DFT results

H-covered Au(100) at a coverage of 17.8 H atoms/nm², starting from the clean surface, lateral cell area of 1.34 nm² | r2SCAN+rVV10 (remark: a rebuilt layer, which a real surface needn't reach; from a provisional projection) | mean ICOHP per H-Au bond, added H with 2 Au neighbors: -2.07 eV | mean ICOBI per H–Au bond, added H with 2 Au neighbours: 0.27